Calculations on La2Ag2Ge3O10 (I4/mmm) with PBE+U yield a m_h* (harmonic average over directions) of 1.624 m0.